First-principles data

otherwise H-covered Si(001)-2×1, reaction SnH4(g) → SnH3* + H* (dissociative adsorption) at the two atoms of one dimer (bare Si and bare Si), 2.36 nm² cell by transition-state theory on rev-vdW-DF2//r2SCAN+rVV10 (remark: r2SCAN+rVV10 missed its lab check on barriers; a lower path may exist) → log₁₀ of the rate of crossing the barrier from the gas, per free site, in s⁻¹, at p = 1 Torr and T = 600 °C 4.5, log₁₀ of the rate of crossing the barrier from the gas, per free site, in s⁻¹, at p = 1 Torr and T = 800 °C 4.1, log₁₀ of the rate of crossing the barrier from the gas, per free site, in s⁻¹, at p = 1 Torr and T = 1000 °C 3.9
silanol-terminated SiO2(101) in the α-cristobalite structure, α_OH = 4.9 OH/nm² (single silanols only), reaction Hf-O-H* + AlMe3 → Hf-O-AlMe2* + CH4 (next cycle's ligand exchange; following O-H* + HfCl4 → O-HfCl3* + HCl and then O-HfCl3* + H2O → O-HfCl2(OH)* + HCl and then O-HfCl2(OH)* + H2O → O-HfCl(OH)2* + HCl and then O-HfCl(OH)2* + H2O → O-Hf(OH)3* + HCl; the grafted Hf is bonded to one O and one OH of the surface), slab model with a 1.63 nm² lateral cell by transition-state theory on rev-vdW-DF2//r2SCAN+rVV10 (remark: r2SCAN+rVV10 missed its lab check on barriers) → log₁₀ of the rate of crossing the barrier from the gas, per free site, in s⁻¹, at p = 1 Torr and T = 400 °C 4.6, log10 k (s⁻¹) for barrier crossing from the adsorbed state, 100 °C 5.9, log10 k (s⁻¹) for barrier crossing from the adsorbed state, 200 °C 7.3, log10 k (s⁻¹) for barrier crossing from the adsorbed state, 300 °C 8.3, log10 k (s⁻¹) for barrier crossing from the adsorbed state, 400 °C 9.0
hydroxylated monoclinic ZrO2(-111), with 2.3 terminal OH, 2.3 bridging OH and 2.3 H2O per nm², reaction O-H* + GaMe3 → O-GaMe2* + CH4 (first ligand exchange), 1.33 nm² cell by transition-state theory on rev-vdW-DF2//r2SCAN+rVV10 (remark: r2SCAN+rVV10 missed its lab check on barriers) → log₁₀ of the rate of crossing the barrier from the gas, per free site, in s⁻¹, at p = 1 Torr and T = 100 °C 2.0, log₁₀ of the rate of crossing the barrier from the gas, per free site, in s⁻¹, at p = 1 Torr and T = 200 °C 1.5, log₁₀ of the rate of crossing the barrier from the gas, per free site, in s⁻¹, at p = 1 Torr and T = 300 °C 1.1, log₁₀ of the rate of crossing the barrier from the gas, per free site, in s⁻¹, at p = 1 Torr and T = 400 °C 0.9
clean Si(001)-2×1 with a single Ge atom at the nearest non-bonded equivalent surface site, reaction GeH4(g) → GeH3* + H* (dissociative adsorption) at the two atoms of one dimer (bare Si and bare Si), slab model with a 2.36 nm² lateral cell by transition-state theory on rev-vdW-DF2//r2SCAN+rVV10 (remark: r2SCAN+rVV10 missed its lab check on barriers) → log₁₀ of the rate of crossing the barrier from the gas, per free site, in s⁻¹, at p = 1 Torr and T = 400 °C 2.6, log₁₀ of the rate of crossing the barrier from the gas, per free site, in s⁻¹, at p = 1 Torr and T = 600 °C 2.7, log₁₀ of the rate of crossing the barrier from the gas, per free site, in s⁻¹, at p = 1 Torr and T = 800 °C 2.8, log₁₀ of the rate of crossing the barrier from the gas, per free site, in s⁻¹, at p = 1 Torr and T = 1000 °C 2.9, log10 k (s⁻¹) for barrier crossing from the adsorbed state, 400 °C 9.2, log10 k (s⁻¹) for barrier crossing from the adsorbed state, 600 °C 9.9
Cl-covered Ge(110), reaction H2(g) + Cl* → H* + HCl(g) (exchange with a surface group; the two bonds swap partners) at a surface Ge atom, 1.36 nm² cell by transition-state theory on ωB97M-V//r2SCAN+rVV10 (remark: not checked against measurements; a higher saddle may lie on the way; includes the strain of a crowded layer) → log₁₀ of the rate of crossing the barrier from the gas, per free site, in s⁻¹, at p = 1 Torr and T = 300 °C -13.5, log₁₀ of the rate of crossing the barrier from the gas, per free site, in s⁻¹, at p = 1 Torr and T = 400 °C -10.9, log₁₀ of the rate of crossing the barrier from the gas, per free site, in s⁻¹, at p = 1 Torr and T = 500 °C -8.9
H-terminated Si(001)-(2×1) apart from the reaction site, with one subsurface As atom directly below the reaction site, reaction SiHCl3(g) → SiHCl2* + Cl* (dissociative adsorption) at the two atoms of one dimer (bare Si and bare Si), slab model with a 2.36 nm² lateral cell by transition-state theory on HSE06-D3(BJ)//r2SCAN+rVV10 (remark: r2SCAN+rVV10 missed its lab check on barriers) → log₁₀ of the rate of crossing the barrier from the gas, per free site, in s⁻¹, at p = 1 Torr and T = 400 °C 2.4, log₁₀ of the rate of crossing the barrier from the gas, per free site, in s⁻¹, at p = 1 Torr and T = 600 °C 2.1, log₁₀ of the rate of crossing the barrier from the gas, per free site, in s⁻¹, at p = 1 Torr and T = 800 °C 1.9, log₁₀ of the rate of crossing the barrier from the gas, per free site, in s⁻¹, at p = 1 Torr and T = 1000 °C 1.8, log10 k (s⁻¹) for barrier crossing from the adsorbed state, 400 °C 9.4, log10 k (s⁻¹) for barrier crossing from the adsorbed state, 600 °C 9.9
clean GaN(0001) with a 2×2 Ga-adatom reconstruction, reaction GeH4(g) → GeH3* + H* (dissociative adsorption; GeH3 goes to the Ga rest atom and H to the Ga adatom) at an adatom and the nearest rest atom (bare Ga and bare Ga), slab model with a 1.05 nm² lateral cell by transition-state theory on rev-vdW-DF2//r2SCAN+rVV10 (remark: r2SCAN+rVV10 missed its lab check on barriers) → log₁₀ of the rate of crossing the barrier from the gas, per free site, in s⁻¹, at p = 1 Torr and T = 700 °C 3.1, log₁₀ of the rate of crossing the barrier from the gas, per free site, in s⁻¹, at p = 1 Torr and T = 900 °C 3.3, log₁₀ of the rate of crossing the barrier from the gas, per free site, in s⁻¹, at p = 1 Torr and T = 1100 °C 3.4, log10 k (s⁻¹) for barrier crossing from the adsorbed state, 700 °C 10.3, log10 k (s⁻¹) for barrier crossing from the adsorbed state, 900 °C 10.7, log10 k (s⁻¹) for barrier crossing from the adsorbed state, 1100 °C 11.0
4H-SiC(0001) with a monolayer of OH (one on each top-layer Si), etch step (*C)3Si(OH) + HBr(g) → (*C)2SiBr(OH) + *CH (HBr breaking the Si-C back bond), simulation box with 0.98 nm² in-plane area by transition-state theory on RPBE//r2SCAN+rVV10 (remark: r2SCAN+rVV10 missed its lab check on barriers; on the hexagonally stacked one of this polytype's two terraces) → base-10 logarithm of the reaction rate in s⁻¹ per unoccupied site, starting from the gaseous reactant at 1 Torr and 25 °C -71.4, base-10 logarithm of the reaction rate in s⁻¹ per unoccupied site, starting from the gaseous reactant at 1 Torr and 250 °C -39.9, base-10 logarithm of the reaction rate in s⁻¹ per unoccupied site, starting from the gaseous reactant at 1 Torr and 600 °C -23.1
clean Si(001)-(2×1) surface, reaction SiH4(g) → SiH3* + H* (dissociative adsorption; SiH3 goes to the Si atom and H to the Ga atom) at the two atoms of one dimer (bare Si and bare Ga), slab model with a 2.36 nm² lateral cell by transition-state theory on RPBE//r2SCAN+rVV10 (remark: r2SCAN+rVV10 missed its lab check on barriers; a lower path may exist) → log₁₀ of the rate of crossing the barrier from the gas, per free site, in s⁻¹, at p = 1 Torr and T = 400 °C -2.5, log₁₀ of the rate of crossing the barrier from the gas, per free site, in s⁻¹, at p = 1 Torr and T = 600 °C -1.1, log₁₀ of the rate of crossing the barrier from the gas, per free site, in s⁻¹, at p = 1 Torr and T = 800 °C -0.2, log₁₀ of the rate of crossing the barrier from the gas, per free site, in s⁻¹, at p = 1 Torr and T = 1000 °C 0.4
amorphous InGaZnO4 with 6.9 OH per nm², reaction O-AlMe2* + H2O → O-AlMe(OH)* + CH4 (co-reactant's ligand exchange; following O-H* + AlMe3 → O-AlMe2* + CH4; the grafted Al is bonded to one O and one OH of the surface), 1.16 nm² cell by transition-state theory on ωB97M-V//r2SCAN+rVV10 (remark: r2SCAN+rVV10 missed its lab check on barriers; one patch of a glass that a learned potential made; other bonds change too; the barrier may be largely the molecule's release from another site) → log₁₀ of the rate of crossing the barrier from the gas, per free site, in s⁻¹, at p = 1 Torr and T = 100 °C -0.9, log₁₀ of the rate of crossing the barrier from the gas, per free site, in s⁻¹, at p = 1 Torr and T = 200 °C -0.5, log₁₀ of the rate of crossing the barrier from the gas, per free site, in s⁻¹, at p = 1 Torr and T = 300 °C -0.2, log₁₀ of the rate of crossing the barrier from the gas, per free site, in s⁻¹, at p = 1 Torr and T = 400 °C 0.0, log10 k (s⁻¹) for barrier crossing from the adsorbed state, 100 °C 0.5, log10 k (s⁻¹) for barrier crossing from the adsorbed state, 200 °C 3.0
α-AlF3(01-12) with one added AlF3 unit, ligand transfer F* + SiBr4 → Br* + SiFBr3, which hands Br to the added Al atom (originally bonded to 5 F), 1.92 nm² cell by transition-state theory on r2SCAN+rVV10 (remark: this method missed its lab check on barriers; a higher saddle may lie on the way; a lower path may exist; the barrier may be largely the molecule's release from another site) → log10 of the rate per vacant site in s⁻¹ for barrier crossing from the gas phase, 1 Torr and 150 °C -8.3, log10 of the rate per vacant site in s⁻¹ for barrier crossing from the gas phase, 1 Torr and 250 °C -6.5, log10 of the rate per vacant site in s⁻¹ for barrier crossing from the gas phase, 1 Torr and 350 °C -5.3, log10 k (k in s⁻¹) at 150 °C, starting from the adsorbed state -4.2, log10 k (k in s⁻¹) at 250 °C, starting from the adsorbed state -0.9, log10 k (k in s⁻¹) at 350 °C, starting from the adsorbed state 1.3
clean GaAs(001)-(2×4)β2, reaction PH3(g) → PH2* + H* (dissociative adsorption) at the two atoms of one dimer (bare As and bare As), at a top dimer, A_cell = 2.55 nm² by transition-state theory on r2SCAN+rVV10 (remark: this method missed its lab check on barriers) → log₁₀ of the rate of crossing the barrier from the gas, per free site, in s⁻¹, at p = 1 Torr and T = 400 °C -4.1, log₁₀ of the rate of crossing the barrier from the gas, per free site, in s⁻¹, at p = 1 Torr and T = 550 °C -2.8, log₁₀ of the rate of crossing the barrier from the gas, per free site, in s⁻¹, at p = 1 Torr and T = 700 °C -2.0, log10 k (s⁻¹) for barrier crossing from the adsorbed state, 400 °C 0.7, log10 k (s⁻¹) for barrier crossing from the adsorbed state, 550 °C 2.8, log10 k (s⁻¹) for barrier crossing from the adsorbed state, 700 °C 4.3
clean 2×1 surface of pseudomorphic Si0.75Ge0.25(001) with the Si in-plane lattice parameter (in-plane strain −1.0%), reaction SiH2Cl2(g) → SiHCl2* + H* (dissociative adsorption) at the two atoms of one dimer (bare Si and bare Si), slab model with a 2.36 nm² lateral cell by transition-state theory on HSE06-D3(BJ)//r2SCAN+rVV10 (remark: r2SCAN+rVV10 missed its lab check on barriers; one random arrangement of the alloy) → log₁₀ of the rate of crossing the barrier from the gas, per free site, in s⁻¹, at p = 1 Torr and T = 400 °C 2.7, log₁₀ of the rate of crossing the barrier from the gas, per free site, in s⁻¹, at p = 1 Torr and T = 600 °C 2.5, log₁₀ of the rate of crossing the barrier from the gas, per free site, in s⁻¹, at p = 1 Torr and T = 800 °C 2.4, log₁₀ of the rate of crossing the barrier from the gas, per free site, in s⁻¹, at p = 1 Torr and T = 1000 °C 2.4, log10 k (s⁻¹) for barrier crossing from the adsorbed state, 400 °C 9.6, log10 k (s⁻¹) for barrier crossing from the adsorbed state, 600 °C 10.2
clean Si0.25Ge0.75(001)-2×1, reaction AsH3(g) → AsH2* + H* (dissociative adsorption) at the two atoms of one dimer (bare Si and bare Si), 2.51 nm² cell by transition-state theory on rev-vdW-DF2//r2SCAN+rVV10 (remark: r2SCAN+rVV10 missed its lab check on barriers; one random arrangement of the alloy) → log₁₀ of the rate of crossing the barrier from the gas, per free site, in s⁻¹, at p = 1 Torr and T = 300 °C 3.7, log₁₀ of the rate of crossing the barrier from the gas, per free site, in s⁻¹, at p = 1 Torr and T = 400 °C 3.5, log₁₀ of the rate of crossing the barrier from the gas, per free site, in s⁻¹, at p = 1 Torr and T = 500 °C 3.4, log10 k (s⁻¹) for barrier crossing from the adsorbed state, 300 °C 7.6, log10 k (s⁻¹) for barrier crossing from the adsorbed state, 400 °C 8.4, log10 k (s⁻¹) for barrier crossing from the adsorbed state, 500 °C 8.9
fluorinated α-Al2O3(0001), with 15.3 F per nm², ligand transfer F* + GeCl4 → Cl* + GeFCl3, which hands Cl to a top Al atom (originally bonded to 3 O and 3 F), 1.37 nm² cell by transition-state theory on r2SCAN+rVV10 (remark: this method missed its lab check on barriers; a lower path may exist; a surface atom is also pulled from its site) → log10 of the rate per vacant site in s⁻¹ for barrier crossing from the gas phase, 1 Torr and 150 °C -36.0, log10 of the rate per vacant site in s⁻¹ for barrier crossing from the gas phase, 1 Torr and 250 °C -28.8, log10 of the rate per vacant site in s⁻¹ for barrier crossing from the gas phase, 1 Torr and 350 °C -23.8, log10 k (k in s⁻¹) at 150 °C, starting from the adsorbed state -27.9, log10 k (k in s⁻¹) at 250 °C, starting from the adsorbed state -20.1, log10 k (k in s⁻¹) at 350 °C, starting from the adsorbed state -14.9
amorphous Si3N4 surface terminated with 4.3 NH2 and 4.3 NH per nm², etch step (*N)2(*NH)Si(NH2) + H2O(g) → (*N)2(*NH)Si(OH) + NH3(g) (H2O replacing NH2), scission of the 1.71 Å bond at the Si with starting Si-N bonds of 1.71, 1.71, 1.81 and 1.85 Å, in-plane cell area 1.16 nm² by transition-state theory on rev-vdW-DF2//r2SCAN+rVV10 (remark: r2SCAN+rVV10 missed its lab check on barriers; its edge-sharing tetrahedra may be unusually reactive; one patch of a glass that a learned potential made; one site of one small amorphous model; other bonds change too; the surface is metastable, as it has a lower form) → base-10 logarithm of the reaction rate in s⁻¹ per unoccupied site, starting from the gaseous reactant at 1 Torr and 25 °C -12.8, base-10 logarithm of the reaction rate in s⁻¹ per unoccupied site, starting from the gaseous reactant at 1 Torr and 250 °C -6.6, base-10 logarithm of the reaction rate in s⁻¹ per unoccupied site, starting from the gaseous reactant at 1 Torr and 600 °C -3.2, log₁₀ of the surface reaction rate constant k (s⁻¹) from the adsorbed state at 25 °C -8.9, log₁₀ of the surface reaction rate constant k (s⁻¹) from the adsorbed state at 250 °C 0.0, log₁₀ of the surface reaction rate constant k (s⁻¹) from the adsorbed state at 600 °C 4.6